B3LYP-D4/C-PCM gives the fifth transition state in the aqueous cleavage of the Si-N bond of Si(OSiH3)(NH2)2-NHSiH3 (a cluster model of silicon oxynitride) by HF (3 further explicit waters, etchant at 1 mol/L, associative path; at this point: Si-N breaks) a distance between the central Si and the leaving N of 2.861 Å and a magnitude of the imaginary vibrational frequency of 39 1/cm.
B3LYP-D4/C-PCM gives the first transition state in the aqueous cleavage of the Si-N bond of SiH(OH)2-NHSiH3 (a cluster model of silicon nitride) by HF with H3O⁺ (3 further explicit waters, etchant at 1 mol/L, its parts already together, associative path; at this point: Si-F forms and H transfer) a distance between the central Si and the leaving N of 1.893 Å, a magnitude of the imaginary vibrational frequency of 157 1/cm, a bond-forming Si–F distance of 2.369 Å and an angle between the forming bond and the leaving-group bond of 173 degrees.
B3LYP-D4/C-PCM gives the intermediate in the aqueous cleavage of the Si-N bond of Si(NH2)3-N(SiH3)2 (a cluster model of silicon nitride) by water (helped by F⁻) (3 further explicit waters, etchant at 1 mol/L, associative path; at this point: adduct) a distance between the central Si and the leaving N of 1.827 Å, a d(Si–O) of the new bond of 1.682 Å and an angle subtended at the central atom by the added group and the leaving group of 93 degrees.
ωB97X-D3(BJ) predicts that the transition state of the gas-phase reaction Si(CH3)3(N(CH3)2) + Si(NH2)4 → Si(CH3)3(NH2) + Si(NH2)3(N(CH3)2) (singlet path, step 2 of 2; second reactant: a molecular model of an amino group; surface modeled: silicon nitride) has a silicon–nitrogen distance of the longer bond formed during the reaction of 1.97 Å and a Mayer BO of the longer Si-N bond created by the reaction of 0.73.
ωB97X-D3(BJ) gives gaseous Si(NHSiMe3) (name: (trimethylsilylamido)silicon) a center-to-ligand Si-N separation of 1.707 Å.
B3LYP-D4/C-PCM predicts that the first transition state in the aqueous cleavage of the Si-N bond of Si(NH2)2-NH in the ring Si(NH2)2NH(SiH2NH)2 (a cluster model of silicon nitride) by HF2⁻ (3 further explicit waters, etchant at 1 mol/L, associative path; at this point: Si-F forms) has a distance between the central Si and the leaving N of 1.742 Å, a magnitude of the imaginary vibrational frequency of 131 1/cm, a bond-forming Si–F distance of 2.353 Å and an angle between the forming bond and the leaving-group bond of 176 degrees.
B3LYP-D4/C-PCM predicts that the second saddle point on the pathway for aqueous-phase Si–N cleavage by H3PO4 in a Si(NHSiH3)(NH2)2–NH2 cluster representing silicon nitride (3 further explicit waters, etchant at 1 mol/L, associative path; at this point: 2 H transfers) has a distance between the central Si and the leaving N of 1.972 Å and a magnitude of the imaginary vibrational frequency of 715 1/cm.
ωB97X-D3(BJ) predicts that the gas-phase reaction Si(CH3)3(N(CH3)2) + Si(OH)(CH3)(OSiH3)2 → Si(CH3)(OSiH3)2(OSi(CH3)3) + HN(CH3)2 (second reactant: a molecular model of a silanol beside a methyl; surface modeled: a low-k organosilicate) has a R_Si–N (reacting bond in reactant 1) of 1.74 Å, a first-reactant Mayer bond order for the Si–N bond that undergoes reaction of 1.07, a Si partial charge in the first reactant (Hirshfeld scheme) of 0.41 e, a R_H–O (reacting bond in reactant 2) of 0.96 Å and a Mayer bond order in reactant 2 of the H–O bond involved in the reaction of 0.93.